Simulation summary

α-Al2O3 (R-3c), Re atom occupying an Al lattice site, charge +1, spin 3/2, about C3 symmetry, nucleus: O with 3 Al at 1.88 to 2.07 Å and 1 Re at 2.02 Å, 2.02 Å from the atom with the most spin, mean of 3 alike
functional: HSE06
a_iso(¹⁷O): -1.42 MHz
¹⁷O anisotropic HFCC A_aniso (A∥ = A_iso + 2A_aniso): 2.23 MHz
¹⁷O quadrupolar coupling constant CQ: 2.85 MHz
asymmetry of the EFG tensor: 0.65
Voronoi spin population of the atom: 0.081 electrons
site-projected net spin of p character (PAW sphere): 0.031 electrons

m-ZrO2, Mg-Y pair (Mg(Zr)–Y(Zr)), charge 0, spin 1/2, about C1 symmetry, nucleus: O with 1 O at 1.32 Å, 1 Mg at 2.30 Å and 1 Zr at 2.32 Å, with the most spin
functional: HSE06
a_iso(¹⁷O): -41.7 MHz
¹⁷O anisotropic HFCC A_aniso (A∥ = A_iso + 2A_aniso): -82.5 MHz
Voronoi spin population of the atom: 0.462 electrons
integrated s spin density inside the atomic PAW sphere: 0.008 electrons
site-projected net spin of p character (PAW sphere): 0.389 electrons

monoclinic HfO2 (P21/c), Mg on Hf's site next to N on O's site, charge 0, spin 1/2, on the O site with 3 Hf at a mean 2.08 Å, about C1 symmetry, nucleus: O with 1 N at 1.37 Å, 1 Mg at 2.16 Å and 1 Hf at 2.19 Å, 1.37 Å from the atom with the most spin
functional: HSE06
a_iso(¹⁷O): -18.9 MHz
¹⁷O anisotropic HFCC A_aniso (A∥ = A_iso + 2A_aniso): -32.8 MHz
¹⁷O quadrupolar coupling constant CQ: -12.4 MHz
asymmetry of the EFG tensor: 0.77
Voronoi spin population of the atom: 0.178 electrons
integrated s spin density inside the atomic PAW sphere: 0.003 electrons